DFT results

Calculations on Cl_i at the NiSi2(111)/Si(111) interface, type B (1.95·10¹⁴ at./cm²) with DFT-r2SCAN (remark: another sort of site lies lower; an idealized interface; this method failed its lab check) yield an interstitial site energy in the bulk-like region of Si, referenced to the main interfacial site of 0.93 eV, an energy difference, interfacial interstitial minus principal interface site of 0.00 eV, an energy with respect to the main interfacial site when replacing silicon in the first atomic layer of NiSi2 of -0.26 eV, a ΔE (interstitial in NiSi2 interior minus main interface site) of 3.71 eV and a substitutional impurity energy on the silicon site in the bulk region of NiSi2, referenced to the principal interface site of 1.44 eV.